amorphous SiO2 surface with an F coverage of 4.1 nm⁻², etch step (*O)3SiF + H(g) → (*O)2SiHF + *O• (H• breaking the Si-O back bond, from the Si side), bonded neighbors of one Si in the initial state: F (1.56 Å), O (1.61 Å), O (1.62 Å), O (1.63 Å), lateral cell area 1.45 nm²; RPBE//r²SCAN+rVV10 (remark: r2SCAN+rVV10 missed its lab check on barriers; one patch of a glass that a learned potential made; one site of one small amorphous model; semilocal DFT tends to lower or remove radicals' barriers; the surface is metastable, as it has a lower form); energy barrier from the adsorbed state 1.81 eV; transition state energy with respect to the separated reactants 1.99 eV; reverse reaction barrier 1.48 eV; max_(i<j) (Ej − Ei) along the reaction path 1.99 eV